Simulation summary

Within MACE-MPA-0 (machine-learned potential), the Si_In defect in GaInO3 II (1 out of 6) is found to have a substitution energy of -1.5 eV.